First-principles data

At the harmonic transition-state theory on optB88-vdW//rev-vdW-DF2 level, CH₃C(CH)CH₃(ads) → CH₃C(C)CH₃(ads) + H(ads) on Al-terminated γ-TiAl(110) (remark: the same calculation in rev-vdW-DF2 missed its lab check on barriers) shows a base-10 logarithm of the forward reaction rate constant in s⁻¹ at 200 °C of 10.7, a base-10 logarithm of the forward reaction rate constant in s⁻¹ at 300 °C of 11.2, a base-10 logarithm of the forward reaction rate constant in s⁻¹ at 400 °C of 11.6 and a log10 of the backward rate constant in site⁻¹ s⁻¹ at 300 °C and unit coverages of 5.5.

According to HSE06 hybrid DFT, t-HfO₂:Er (P42/nmc) with 18.8% Er on the cation sublattice and 4.69% charge-compensating V_O on the O sublattice (zero stress, one Hf₂₆Er₆O₆₁ special quasirandom structure (SQS)) (remark: not checked against measurements; the tetragonal cell is distorted, and is tetragonal only on average; the cell is held, and may deform if free; nearer to cubic than to tetragonal) has a tr(ε∞)/3 of 4.30.